DFT results

With DFT-r2SCAN, we obtain for Ga2Ge2O7 (space group C2/m) an average Bader charge of Ga of 2.04 e, an average Bader charge of Ge of 2.56 e and an average Bader charge of O of -1.31 e.